Calculated properties

Pb2SnS2Te (P-3m1); PET-OMat-S (machine-learned potential); lowest zone-center optical phonon frequency (negative if imaginary) -42.24 cm^-1